First-principles data

Calculations on the reaction O-H* + SiHCl3 → O-SiCl3* + H2 (first ligand exchange) on low-cristobalite SiO<sub>2</sub>(101) carrying 4.9 single (Q³) SiOH groups per 100 Å² (periodic cell with a 1.63 nm² cross section) with RPBE//r²SCAN+rVV10 (remark: r2SCAN+rVV10 missed its lab check on barriers) yield an activation barrier (from the adsorbed state) of 1.52 eV, a transition-state energy (relative to the separated reactants) of 1.72 eV, a reverse barrier (from the adsorbed products) of 2.40 eV and an overall barrier (largest rise from any state to a later one, desorption included) of 1.72 eV. With r²SCAN+rVV10, we obtain for the reaction O-H* + MoO2Cl2 → O-MoO2Cl* + HCl (first ligand exchange) on Si(111), with one OH on each top Si atom (1.15 nm² slab cell) (remark: this method missed its lab check on barriers) an activation barrier (from the adsorbed state) of 0.86 eV, a transition-state energy (relative to the separated reactants) of -0.10 eV, a reverse barrier (from the adsorbed products) of 0.66 eV and an overall barrier (largest rise from any state to a later one, desorption included) of 0.86 eV. With r²SCAN+rVV10, we obtain for the etch step (*N)2SnF2 + HCl(g) → (*N)SnClF2 + *NH (HCl breaking the Sn-N back bond; once the site has reacted with 1 HF; Sn in place of the reacting Si atom; the site also has a dative bond to *NH2) on β-Si3N4(0001) with 6.0 NH2 and 6.0 NH per nm² (1.50 nm² cell) (remark: this method missed its lab check on barriers; a higher saddle may lie on the way; a lower adsorbed state, with the proton already passed, may exist; a proton is already shared or passed in the adsorbed state) an activation barrier (from the adsorbed state) of 2.91 eV. Calculations on the etch step H2O2(g) → H2O (near the surface, with no covalent bond to it) + O (on the site's own Ge and its neighbour Si), with the surface's Ge-Si (the named bond) parted (the first reaction of H2O2 near the Ge-Si dimer bond of (*Si)2(*SiH)GeH) on Si0.5Ge0.5(100)-(2×1), with one H on each dimer atom (at a site where one Si atom starts bonded to H at 1.49, Ge at 2.38, Ge at 2.39, Ge at 2.44 Å, 1.22 nm² cell) with r²SCAN+rVV10 (remark: this method missed its lab check on barriers; another bond may react more easily; one random arrangement of the alloy) yield an activation barrier (from the adsorbed state) of 0.68 eV, a transition-state energy (relative to the separated reactants) of 0.42 eV, a reverse barrier of 5.16 eV and an overall barrier (largest rise from any state to a later one) of 0.68 eV. Calculations on the reaction Ru(C6H6)(chd) → Ru(C6H6)* + chd (Ru(C6H6)(chd) = (benzene)(1,3-cyclohexadiene)ruthenium) on amorphous HfO2 with 6.7 OH per nm² (1.19 nm² cell) with optB88-vdW//r²SCAN+rVV10 (remark: r2SCAN+rVV10 missed its lab check on barriers; a higher saddle may lie on the way; a lower path may exist; a structure isn't fully relaxed; crowded by its periodic images; one patch of a glass that a learned potential made; the saddle covers only part of the step; the saddle may be that of another motion) yield an activation barrier (from the adsorbed state) of 2.67 eV and a transition-state energy (relative to the separated reactants) of 1.33 eV.